[B3LYP-D4/C-PCM with 12 explicit outer waters] aqueous [Cu(NO₃)₃(H₂O)₃]⁻ ion, octahedral, doublet, ligand bound by 3 O; ligand, in any protonation state: nitrate: mean bond length from Cu to the ligand's O = 2.278 Å, mean bond length from Cu to water = 1.991 Å, number of hydrogen bonds donated to the outer waters = 3, number of hydrogen bonds accepted from the outer waters = 9